Calculated properties

| Crystal | Case | Theory | Remark | log10(θ) at adsorption-desorption equilibrium for the intact molecule, 250 °C, reactions ignored |
|---|---|---|---|---|
| β-Si3N4(0001) slab carrying 6.0 OH and 6.0 NH surface groups per nm² | tricarbonyl(2,3-dimethylbutadiene)ruthenium adsorbed, at a gas pressure of 10 Pa, in a 1.50 nm² simulation cell | transition-state theory on ωB97M-V//r²SCAN+rVV10 | not checked against measurements; the slab has a lower form | -8.4 |
| noncrystalline SiO2 with a surface Si-CH3 concentration of 4.1 per nm² | butanethiol adsorbed, at a gas pressure of 10 Pa, in a 1.45 nm² simulation cell | transition-state theory on HSE06-D3(BJ)//r²SCAN+rVV10 | not checked against measurements; one patch of a glass that a learned potential made; the slab may have a lower form | -6.6 |